Calculated properties

Task: estimate the r²SCAN result for Ba2Sr7 (P-3m1).
Answer: cell volume per atom 57.5 A^3/atom

Task: estimate the r²SCAN result for Ge at the B position (site 1 of 4) in trigonal ordered In0.5Al0.5B2N3 (P3m1) (25% Ge doping) (remark: doubtful: the moment doesn't fit the electron count, so bands are partly filled on this k-mesh).
Answer: total spin moment per cell 0.804 Bohr magnetons and max. atomic spin moment ms 0.226 Bohr magnetons

Q: What does PBEsol give for half-Heusler BiPdGd?
A: The net magnetization is 2.33 μB/atom.

Task: estimate the HSE06 result for Pb at the Ag position in orthorhombic Cu2AgPS4 (Pmn2_1) (1 out of 4) (remark: doubtful: it includes the strain energy of another functional's geometry).
Answer: energy of substitution 1.43 eV

Q: What does r²SCAN give for a (100) slab of tetragonal AlBaSiF (P4/nmm) (t_film = 8.4 Å)?
A: The ionisation energy is 3.41 eV.

Task: estimate the r²SCAN result for Nb substituting for Co in D019 MoCo3 (P63/mmc) (1 in 18).
Answer: cell parameter a 5.112 angstrom, lattice parameter c 4.148 angstrom, average bond length at the dopant site (12 nearest neighbors) 2.616 angstrom and volume change per atom 3.342 %

Q: What does PBEsol give for tetragonal ordered Mg2.5Zn0.5Cu2 (P4/mmm)?
A: The bulk elastic modulus is 72 GPa.

Q: What does r²SCAN+rVV10 give for neutral F at an interstitial site in trigonal ordered MoS0.25Se0.5Te1.25 (P3m1) (supercell of 36 atoms)?
A: The maximum change in position of a host atom is 1.208 angstrom.